Simulation summary

## orthorhombic Pt$_3$Au [Pmmm, no. 47]
AM05 results
remark: doubtful: it includes the strain energy of another functional's geometry
formation energy from the elements: 0.08 eV atom⁻¹

## rhombohedral Pb$_8$SSe$_3$Te$_4$ [R$\bar{3}$m, no. 166], point defect Sb$_\text{Se}$, 1 in 6
DFT (LDA) results
calculated maximum gap around the Fermi energy: 0.203 eV
calculated energy separation between the highest filled and lowest empty states: 0.000 eV

## cubic MnRhCoGa(110) surface [F$\bar{4}$3m, no. 216], 4.1 Å film
DFT (r2SCAN) results
net magnetic moment μ: 1.58 μB/atom

## hexagonal SrGaSi [P$\bar{6}$m2, no. 187]
HISS results
density of states within about 0.4 eV of the Fermi energy: 0.286 states/eV per atom

## monoclinic Hf$_3$TiS$_4$Se$_4$ [Cm, no. 8]
r2SCAN+rVV10 results
directional harmonic mean hole mass ⟨1/m$_h$*⟩⁻¹: 0.269 m0

## tetragonal La$_2$Hf$_2$O$_5$Se$_2$(101) surface [I4/mmm, no. 139], 12.0 Å film
N12 results
remark: doubtful: it includes the strain energy of another functional's geometry
γ$_{surf}$: 0.87 J m-2

## SrLaPd2As2 [Imm2]
SevenNet-0 (machine-learned potential) results
Hill shear modulus: 23.69 GPa
VRH-averaged elastic modulus E: 64.28 GPa
highest zone-center phonon frequency of the computed cell: 175.8 1/cm
mixing energy relative to LaPdAs and SrPdAs in the P63/mmc structure: -0.256 meV atom⁻¹
Poisson's ratio (Hill): 0.357
polycrystalline longitudinal sound velocity: 3.900 km/s

## C14 HfFe$_2$ [P6$_3$/mmc, no. 194]
r2SCAN+rVV10 results
net magnetic moment μ: 1.23 μB/atom
experiment: HfFe2 (MgCu2 type, Fd-3m): saturation moment per atom 0.973 μB

## hexagonal MgCdZnSe$_3$(10$\bar{1}$0) surface [P6$_3$mc, no. 186], 10.8 Å film
DFT (LDA) results
ionization potential: 5.99 eV

## LaNiGe2 [Cmcm], (001) surface, 6.3 Å film
hybrid DFT (HSE06) results
calculated bandgap energy: 0.00 eV

## MoRu3Al2 [P4/mmm], (110) surface, 8.4 Å film
hybrid DFT (HSE06) results
remark: doubtful: it includes the strain energy of another functional's geometry
γ$_{surf}$: 2.63 J m-2

## YLuSc2In2O [Cmcm]
DFT (r2SCAN) results
density of states within about 0.4 eV of the Fermi energy: 0.467 states/eV per atom
mixing energy relative to Y$_2$Sc$_2$In$_2$O and Lu$_2$Sc$_2$In$_2$O in the I4/mmm structure: 1.458 meV atom⁻¹